Simulation summary

Compound & Symmetry & System & Theory & Result \\
\hline
La4S2TeSeH4 & C2/m & +1.6% biaxial strain in the (001) plane & DFT (PBEsol) & energy relative to the unstrained cell 4.940 meV/atom; mean in-plane stress, positive in tension 2.549 GPa \\
strontium diphosphate & No. 12 & +2.25% shear deformation between [001] and [010] & r2SCAN+D4 & energy relative to the unstrained cell 0.674 meV/atom; shear stress 0.659 GPa \\
Cd6SSe7Zn2 & No. 156 & +3% (0001) biaxial strain & MACE-MPA-0 (machine-learned potential) & energy relative to the unstrained cell 11.97 meV/atom; mean in-plane stress, positive in tension 2.209 GPa \\
Cs2AgCl7 & I4/mmm & +2.4% uniaxial strain along [001] & DFT (r2SCAN) & energy relative to the unstrained cell 1.854 meV/atom; uniaxial stress, positive in tension 0.755 GPa \\
O6PtSrTe & No. 149 & -4.5% (0001) biaxial strain & r2SCAN+D3(BJ) & energy relative to the unstrained cell 51.69 meV/atom; mean in-plane stress, positive in tension -13.28 GPa \\
Ga2S2Te & No. 109 & -0.75% (110) biaxial strain & DFT (r2SCAN) & energy relative to the unstrained cell 0.549 meV/atom; mean in-plane stress, positive in tension -0.450 GPa \\
Ag2AlAsS4 & P1 & +2.4% biaxial strain in the (001) plane & DFT (PBEsol) & energy relative to the unstrained cell 3.493 meV/atom; mean in-plane stress, positive in tension 1.069 GPa \\
rubidium hydrogen sulfide & No. 63 & +2% (001) biaxial strain & SevenNet-l3i5 (machine-learned potential) & energy relative to the unstrained cell 1.472 meV/atom; mean in-plane stress, positive in tension 0.410 GPa \\